{"formula": "CdAt2", "sg": "R-3m", "case": "2D slab, 3 ML", "xc": "HSE06+D3", "VBM depth below vacuum [eV]": 6.34}
{"formula": "(010) Sn5BiSe6 surface", "sg": "C2/m", "case": "6.2 Å slab", "xc": "vdW-DF-C09", "remark": "doubtful: it includes the strain energy of another functional's geometry", "surface energy σ [J m⁻²]": 0.64}
{"formula": "CaAu2In2", "sg": "P-1", "case": "Cd substituting for In (5-fold site), 1 in 12", "xc": "r²SCAN", "a-axis lattice constant [Å]": 4.819, "b-axis length [Å]": 5.358, "cell length c [Å]": 9.364, "average of the 5 shortest interatomic distances from the doping site [Å]": 2.857, "volume change per atom [%]": -0.450}
{"formula": "L12 TiPd3", "case": "Si at the Pd position, site fraction 1/24", "xc": "PET-OMat-S (machine-learned potential)", "ΔE_sub [eV]": 0.89}